{"formula": "VNb5Sn2", "sg": "P-4m2", "xc": "DFT-r2SCAN", "calculated density [g/cc]": 8.630, "nearest-neighbor distance averaged over all atoms [angstrom]": 2.681, "lattice parameter along the a axis [angstrom]": 5.245, "lattice constant c [angstrom]": 5.267, "average first-shell bond length around the Nb site [angstrom]": 3.040}
{"formula": "BaSrCl4", "sg": "P4/mmm", "xc": "DFT-HSE06", "calculated density [g/cc]": 3.290, "nearest-neighbor distance averaged over all atoms [angstrom]": 3.082, "lattice parameter along the a axis [angstrom]": 5.068, "lattice constant c [angstrom]": 7.207, "⟨d⟩ from the Sr site to its 8 NNs [angstrom]": 3.069}
{"formula": "W2Ta2C3", "sg": "C2/m", "xc": "DFT-r2SCAN", "calculated density [g/cc]": 15.48, "nearest-neighbor distance averaged over all atoms [angstrom]": 2.136, "lattice parameter along the a axis [angstrom]": 10.31, "b-axis length [angstrom]": 3.074, "lattice constant c [angstrom]": 5.265, "angle between the a and c axes of the conventional cell [°]": 100.1}
{"formula": "PbSiO3", "sg": "Pm-3m", "observed": "PbSiO3 (monoclinic, P2/c): density = 6.49 g/cm³ (293 K)", "xc": "DFT-HSE06", "calculated density [g/cc]": 9.277, "nearest-neighbor distance averaged over all atoms [angstrom]": 2.004, "lattice parameter along the a axis [angstrom]": 3.701, "⟨d⟩ from the Pb site to its 12 NNs [angstrom]": 2.617}
{"formula": "Al2Ga2BP5", "sg": "R3m", "case": "R3m ordered phase, 14% dissimilar pairs", "xc": "DFT-HSE06", "calculated density [g/cc]": 3.204, "nearest-neighbor distance averaged over all atoms [angstrom]": 2.240, "lattice parameter along the a axis [angstrom]": 3.736, "lattice constant c [angstrom]": 92.37}
{"formula": "Pt4Te", "sg": "P-42_1c", "xc": "DFT-r2SCAN", "remark": "doubtful", "calculated density [g/cc]": 17.31}
{"formula": "IrSi2", "sg": "Fm-3m", "xc": "DFT-r2SCAN", "calculated density [g/cc]": 8.997, "nearest-neighbor distance averaged over all atoms [angstrom]": 2.460, "lattice parameter along the a axis [angstrom]": 5.681, "⟨d⟩ from the Ir site to its 8 NNs [angstrom]": 2.460}
{"formula": "KMgAsO4", "sg": "I-4", "xc": "DFT-PBEsol", "calculated density [g/cc]": 2.723, "nearest-neighbor distance averaged over all atoms [angstrom]": 1.883, "lattice parameter along the a axis [angstrom]": 5.591, "lattice constant c [angstrom]": 7.895, "⟨d⟩ from the K site to its 4 NNs [angstrom]": 2.704}